We ran DFT-r2SCAN on TiHf2CN (space group R3m, No. 160) and found that its formation energy is -1.26 eV per atom. We ran PBE0 on CdAg2GeTeSe3 (space group Cm, No. 8) and found that its theoretical band gap is 1.33 eV. We ran DFT-HSE06 on MgIr3 (space group Imm2) (at 12 GPa) and found that its lowest optical phonon at the zone centre (negative if imaginary) is 128.3 cm⁻¹. We ran DFT-r2SCAN on tetragonal GeO2 (+2% uniaxial strain along [110], other dimensions held) and found that its energy relative to the unstrained cell is 5.637 meV/atom and its uniaxial stress, positive in tension is 9.390 GPa. In the lab, unstrained Mg3V2O8 (Cmce) shows an optical gap of 3.85 eV (fundamental absorption boundary, optical absorption). When Mg3V2O8 (magnesium vanadium oxide) (space group Cmce, No. 64) (+2.4% uniaxial strain along [001]) is calculated with DFT-r2SCAN, the theoretical band gap is 3.71 eV. When La2Ag4ZnIn3 intermetallic (space group Amm2, No. 38) is calculated with r2SCAN-L (remark: doubtful), the density of states within about 0.2 eV of the Fermi level is 0.646 states/eV per atom. We ran r2SCAN+D3(BJ) on Al2MgSiO6 (space group R-3, No. 148) and found that its lowest optical phonon at the zone centre (negative if imaginary) is 253.2 cm⁻¹, its mean electronic relative permittivity is 2.994, its long-wavelength refractive index (mean over directions) is 1.730 and its birefringence (extraordinary less ordinary index) is 0.001. When ZrReS2Te2 (space group P3m1) is calculated with r2SCAN+rVV10 (remark: without LO-TO splitting), the highest zone-center phonon is 357 cm⁻¹. When Sn3SiO8 (space group C2/m, No. 12) is calculated with optB88-vdW, the theoretical smallest direct gap is 1.505 eV. We ran DD-RSH-CAM on MoInO4F (space group C2/m, No. 12) (at 3 GPa) and found that its theoretical band gap is 7.37 eV. When TlKGeCl6 (space group F-43m, No. 216) is calculated with DFT-PBEsol (remark: doubtful), the hole mass (harmonic mean over directions) is 1.383 m_e. We ran LDA (VWN) on Mo2Pb3Sb (molybdenum lead antimonide) (space group Fmm2, No. 42) and found that its density of states within about 0.2 eV of the Fermi level is 0.670 states/eV per atom. We ran DFT-r2SCAN on MgO2 (space group Pa-3) and found that its lowest optical phonon at the zone centre (negative if imaginary) is 228.0 cm⁻¹, its mean lattice thermal conductivity at 300 K is 39.75 W/(m K) and its mean lattice thermal conductivity at 300 K with a single isotope of each element is 42.29 W/(m K). When 2H-CuYO2 (space group P63/mmc, No. 194) is calculated with DD-PBE0, the theoretical smallest direct gap is 4.486 eV. When TlInS (thallium indium sulfide) (space group Cmcm, No. 63) is calculated with optB88-vdW, the theoretical band gap is 0.00 eV. When Sr4InGa5Si2 (strontium indium gallium silicide) (space group Imm2, No. 44) is calculated with HSE12s, the volume is 26.1 Å³ per atom.